## body-centered cubic elemental barium
PBE+D3 results
cell parameter a: 4.923 Å
expt.: a = 5.023 Å (α, bcc, 298 K)

## zincblende cadmium(II) selenide
LAK results
computed minimum direct band gap: 1.22 eV
expt.: band gap 1.7 eV (sphalerite, 300 K, direct)